Calculated properties

- A15 Nb$_{3}$Sb, 4 GPa: PBEsol VRH shear modulus G 97.11 GPa, VRH-averaged elastic modulus E 251.7 GPa, second-order elastic constant C$_{11}$ 367.9 GPa, second-order elastic constant C$_{12}$ 124.5 GPa, second-order elastic constant C$_{44}$ 83.45 GPa, Poisson's ratio (Voigt–Reuss–Hill average) 0.296
- Ba$_{2}$Sr$_{2}$P$_{2}$O in I4/mmm, No. 139, (001) plane strained biaxially by +2%, remaining dimensions unchanged: evGW0@r2SCAN theoretical energy gap 1.54 eV
- Ba2SeH2 in P-3m1, at 4 GPa: r²SCAN relative change in volume ΔV/V$_{0}$ -9.624 %
- L10 NiPt in P4/mmm: HSE06 net spin moment 0.76 μB per atom [experiment: NiPt (disordered, Fm-3m): saturation moment per atom 0.25 μB (disordered, vibrating sample magnetometer)]
- Fe$_{2}$Co in C2/m, No. 12: PBEsol volume per atom 11.0 Å³/atom
- Ba$_{2}$AgAsO$_{6}$ in I4/m, No. 87: r²SCAN (remark: without LO-TO splitting) ω$_{max}$(Γ) 665 cm⁻¹
- rock salt magnesium selenide: LDA (remark: doubtful: it includes the strain energy of another functional's geometry) energy per atom referenced to the NiAs-type structure -22.58 meV per atom
- Cu2ZnSnS2Te2 in Fmm2: PBEsol volume per atom 23.4 Å³/atom
- ZrCo$_{4}$Sn in F-43m, No. 216: MACE-MPA-0 (machine-learned potential) VRH shear modulus G 54.78 GPa, VRH-averaged elastic modulus E 148.0 GPa, second-order elastic constant C$_{11}$ 223.2 GPa, second-order elastic constant C$_{12}$ 136.0 GPa, second-order elastic constant C$_{44}$ 63.84 GPa, Poisson's ratio (Voigt–Reuss–Hill average) 0.351
- AuAsO4 in C2/c: LDA volume per atom 14.7 Å³/atom
- Co$_{4}$In$_{3}$Ge in Pmmm, No. 47: PBEsol density of states within about 0.4 eV of the Fermi energy 0.694 states/eV per atom, spin polarisation in the vicinity of the Fermi level -11.59 %, VRH shear modulus G 63.31 GPa, VRH-averaged elastic modulus E 166.3 GPa, highest zone-center phonon frequency of the computed cell 268.8 cm⁻¹, maximum spin magnetic moment on a single atom 0.751 μ_B
- Cd$_{3}$ZnS$_{3}$Te in R3m, No. 160: HSE06 formation energy from the elements -0.73 eV atom⁻¹